orthorhombic In2CsCl3 [Pmc21] was studied in r2SCAN+rVV10, where its volume equals 32.6 Å³ per atom.

orthorhombic IrCo3 [Cmmm] was studied in DFT (r2SCAN), where its volume equals 12.1 Å³ per atom.